When Ge3Hf4Mo in I4/mcm is calculated with PET-OMAD-S (machine-learned potential), the G_Hill is 60.38 GPa, the E_Hill is 159.0 GPa, the stiffness matrix element C11 is 262.5 GPa, the stiffness matrix element C12 is 114.6 GPa, the stiffness matrix element C13 is 76.71 GPa and the stiffness matrix element C33 is 244.1 GPa.

When the point defect Al_Pt (site 1 of 4) in Pd2Pt9Ru in P4/mmm (sublattice concentration 1/18) is calculated with r²SCAN, the N(E) within ~0.4 eV of EF is 1.186 states/eV per atom.

When Sr substituting for Ca in CaCu2O3 in Pmmn (1 in 8) is calculated with r²SCAN, the lattice parameter along the a axis is 4.013 Å, the b is 10.55 Å, the c is 3.483 Å, the mean distance between the dopant and its 6 nearest neighbours is 2.530 Å and the ΔV/V (per-atom volumes) is 1.053 %.

When a neutral P vacancy in RbKAgP in P21/m (32-atom cell, from the pure elements) is calculated with PET-OMat-S (machine-learned potential), the formation energy is 2.18 eV.

When Hf3OZn (1 1 0) in Cmcm (9.6 Å slab) is calculated with vdW-DF3-opt1, the N(E) within ~0.2 eV of EF is 0.926 states/eV per atom.

When the point defect Se_S in a sheet of ISY (sublattice concentration 1/12) is calculated with PET-MAD-S 1.6 (machine-learned potential), the substitutional energy is 0.49 eV.

We ran r²SCAN on Pd6SnTe2 (1 0 0) in I4mm (8.0 Å slab) and found that its average nearest-neighbor distance is 2.648 Å, its slab thickness between the outermost nuclei is 7.095 Å and its shortest interatomic distance d_min is 2.577 Å.

We ran PBE0+SOC on ordered Hf0.5Ti0.5SSe in C2/m and found that its calculated largest energy gap near the Fermi level is 1.114 eV and its calculated E_gap (HOMO-LUMO) is 1.114 eV.

We ran HSE06 on BeCsF3 in P212121 and found that its calculated E_gap is 8.92 eV.

When the point defect Ru_Zn in stannite Cu2SiTe4Zn (sublattice concentration 1/5) is calculated with r²SCAN (remark: doubtful), the substitutional energy is 2.19 eV.

When Ag2Se2SnTe (0 1 0) in Cmc21 (7.5 Å slab) is calculated with HISS, the ionization energy is 5.91 eV.

When undoped Mo3Te4 (hR15, R-3) is measured, the band gap is 0 eV (a metal, no gap). When N substituting for Te (3-fold site) in Mo3Te4 in R-3 (1 in 16) is calculated with PBEsol, the calculated largest energy gap near the Fermi level is 0.215 eV and the calculated E_gap (HOMO-LUMO) is 0.000 eV.